* BiSbTi2Zr2 in #107: r2SCAN+SOC V/N 21.1 Å³ per atom
* Co2Ni2GePb in P4mm: SOGGA V/N 13.3 Å³ per atom
* AuPbCl3 in Pm: optB86b-vdW V/N 30.1 Å³ per atom
* Au2Ni4In2BC in I4/mmm: r²SCAN V/N 13.4 Å³ per atom